At the r2SCAN level, Sr<sub>2</sub>Pt<sub>4</sub>Si<sub>3</sub> (I-4m2) ((100) biaxial strain, ε = -2%) shows a DOS within ~0.2 eV of E<sub>F</sub> of 0.577 states/eV per atom, an E<sub>strained</sub> − E<sub>unstrained</sub> of 8.362 meV per atom and an average in-plane normal stress (+ tensile, − compressive) of -3.432 GPa.

At the PBEsol level, NbCo<sub>3</sub> (I4/mmm) shows a DOS within ~0.2 eV of E<sub>F</sub> of 1.126 states/eV per atom, an average v<sub>F</sub> of 2.414 10⁵ m/s, a spin polarization around the Fermi energy of -26.94 %, a maximum site-projected spin moment of 0.864 μB, a magnetocrystalline anisotropy K per atom (K > 0 for an easy axis) of 0.037 meV per atom and a magnetocrystalline anisotropy energy density (positive for an easy axis) of 0.505 MJ/m³.

According to r2SCAN, Nb<sub>6</sub>NiPt (Pm-3) has a DOS within ~0.2 eV of E<sub>F</sub> of 1.100 states/eV per atom, a VRH shear modulus G of 87.89 GPa, a VRH-averaged elastic modulus E of 230.6 GPa, a second-order elastic constant C<sub>11</sub> of 384.7 GPa, a second-order elastic constant C<sub>12</sub> of 113.6 GPa and a second-order elastic constant C<sub>44</sub> of 65.32 GPa.

According to r2SCAN, CuHfO<sub>3</sub> (R-3) has a DOS within ~0.2 eV of E<sub>F</sub> of 0.635 states/eV per atom, a spin polarization around the Fermi energy of -100 % and a maximum site-projected spin moment of 0.660 μB.

At the HSE12s level, Mn<sub>2</sub>B<sub>3</sub> (Cmcm) (spin polarisation off) shows a DOS within ~0.2 eV of E<sub>F</sub> of 0.287 states/eV per atom.

According to rVV10, MnCo<sub>2</sub>Ga<sub>3</sub> (P4/mmm) has a DOS within ~0.2 eV of E<sub>F</sub> of 0.444 states/eV per atom, a spin polarization around the Fermi energy of -9.32 % and a maximum site-projected spin moment of 2.492 μB.

At the WC level, CoPdSi<sub>4</sub> (P4/mmm) shows a DOS within ~0.2 eV of E<sub>F</sub> of 0.218 states/eV per atom.

At the AM05 level, MoPtCo (P2<sub>1</sub>/m) shows a DOS within ~0.2 eV of E<sub>F</sub> of 0.883 states/eV per atom, a spin polarization around the Fermi energy of -21.93 % and a maximum site-projected spin moment of 0.609 μB.

At the PBEsol level, UCo<sub>2</sub>Ge<sub>2</sub> (I4/mmm) shows a DOS within ~0.2 eV of E<sub>F</sub> of 1.788 states/eV per atom, a spin polarization around the Fermi energy of 67.99 % and a maximum site-projected spin moment of 1.515 μB.

According to PBEsol+SOC, U<sub>2</sub>SbN<sub>2</sub> (P-3m1) has a DOS within ~0.2 eV of E<sub>F</sub> of 1.734 states/eV per atom, a maximum site-projected spin moment of 1.085 μB and a magnitude of the largest atomic orbital magnetic moment of 1.555 μB.

At the WC level, HfZr<sub>3</sub>Ni<sub>2</sub>Ge<sub>2</sub>Si<sub>2</sub> (Cm) (2.5 GPa) shows a DOS within ~0.2 eV of E<sub>F</sub> of 0.575 states/eV per atom.

According to r2SCAN, WFeNi<sub>6</sub> (P4/mmm) has a DOS within ~0.2 eV of E<sub>F</sub> of 0.897 states/eV per atom, a spin polarization around the Fermi energy of -9.16 % and a maximum site-projected spin moment of 3.258 μB.